DFT results

Li2AlF5 (Cmcm) by DFT (r2SCAN) (remark: has imaginary modes; without LO-TO splitting) -> ω_max(Γ) 738 cm^-1
triclinic MgSe2O7 (P-1, #2) by DFT (r2SCAN) (remark: without LO-TO splitting) -> ω_max(Γ) 1018 cm^-1
Sr2(CN2)Cl2 (C2/m) by DFT (r2SCAN) (remark: without LO-TO splitting) -> ω_max(Γ) 2038 cm^-1
orthorhombic SrYAgS3 (Cmcm, #63) by DFT (r2SCAN) (remark: has imaginary modes; without LO-TO splitting) -> ω_max(Γ) 296 cm^-1
tetragonal CuMg6ZnO8 (P4/mmm, #123) by DFT (r2SCAN) (remark: has imaginary modes; without LO-TO splitting) -> ω_max(Γ) 617 cm^-1
monoclinic Na2In2Se3S (C2, #5) by r2SCAN+rVV10 (remark: has imaginary modes; without LO-TO splitting) -> ω_max(Γ) 319 cm^-1
monoclinic MgPSe2S (C2/m, #12) by r2SCAN+rVV10 (remark: without LO-TO splitting) -> ω_max(Γ) 559 cm^-1
rhombohedral C9H6N12S4Zn4 (R3m, #160) by r2SCAN+rVV10 (remark: without LO-TO splitting) -> ω_max(Γ) 3251 cm^-1
trigonal SrRhIrO6 (P312, #149) by DFT (r2SCAN) (remark: without LO-TO splitting) -> ω_max(Γ) 666 cm^-1
LiEu2(CN2)Br3 (Fd-3m) by DFT (r2SCAN) (remark: without LO-TO splitting) -> ω_max(Γ) 2125 cm^-1
dehydrated dioptase (copper metasilicate) by PBEsol+U (remark: without LO-TO splitting) -> ω_max(Γ) 1027 cm^-1
orthorhombic Ba3Ga2N4 (Pnna, #52) by DFT (r2SCAN) (remark: without LO-TO splitting) -> ω_max(Γ) 611 cm^-1
orthorhombic ZnAlON (Pmc21, #26) by DFT (r2SCAN) (remark: without LO-TO splitting) -> ω_max(Γ) 778 cm^-1
rhombohedral SrCaTe2 (R-3m, #166) by r2SCAN+rVV10 (remark: without LO-TO splitting) -> ω_max(Γ) 198 cm^-1
monoclinic BaAlSbSe4 (P21/m, #11) by r2SCAN+rVV10 (remark: has imaginary modes; without LO-TO splitting) -> ω_max(Γ) 408 cm^-1
monoclinic InTeF (P21/m, #11) by r2SCAN+rVV10 (remark: has imaginary modes; without LO-TO splitting) -> ω_max(Γ) 402 cm^-1